Simulation summary

PBEsol gives the Ti-Nb-Fe-Pt compound TiNbFe3Pt3 (Pmmm) (2/2 superlattice) a computed band-gap energy of 0.00 eV.